Simulation summary

crystal & space group & system & method & result & lab value \\
\hline
LaCoAuGa2 & P4/nmm & - & HSEsol & density of electronic states g(E) within roughly 0.2 eV on either side of the Fermi level 0.554 states/eV per atom & - \\
MgZn2Te3 & Imm2 & - & DD-RSH-CAM & calculated electronic band gap 2.69 eV & - \\
beta-Ga2Se3 & Cc & +1% uniaxial strain along [001] & GGA-PBEsol & calculated electronic band gap 1.04 eV & unstrained Ga2Se3 (β, Cc): band gap = 1.96 eV (300 K, indirect, electroabsorption) \\
C16H6Cl2N4 & P21/c & - & r2SCAN+D3(BJ) & d_min(C–first shell) 1.081 angstrom; maximum first-shell bond length around carbon 1.493 angstrom & - \\